Computed values

crystal & space group & system & method & remark & ΔBE(Zn 2p) vs. defect-free bulk [eV] \\
\hline
InGaZnO4 & P2/m & W on Ga's site, Ga and Zn ordered in rows, charge +3, atom: Zn with 4 O at 1.91 to 2.10 Å, 3.4 Å from the defect & HSE06 ΔSCF on r²SCAN geometries & such values missed their lab check, which had only other elements & 1.32 \\